Crystal & System & Theory & Remark & Isotropic ¹¹⁵In hyperfine coupling [MHz] & Principal ¹¹⁵In hyperfine value (smallest in size) [MHz] & Principal ¹¹⁵In hyperfine value (middle in size) [MHz] & Principal ¹¹⁵In hyperfine value (largest in size) [MHz] \\
\hline
amorphous InGaZnO4 of low density (4.75 g/cm³) & In atom (neighbours O at 2.12, 2.16, 2.18 and 2.31 Å; nearest metal Ga at 3.01 Å; 2.99 Å from the defect) with the most spin in its sphere at an O vacancy holding one H (charge 0; as H on metal; the missing O was bonded to 3 In; nearest metals In at 2.3 Å, In at 2.3 Å, In at 3.0 Å, Zn at 3.2 Å and Ga at 3.2 Å) & LAK on r²SCAN geometries & not checked against measurements; a learned potential made the glass; the isotropic part lacks core polarization; this form is never the stable one in HSE06 & 5793 & 5701 & 5720 & 5958 \\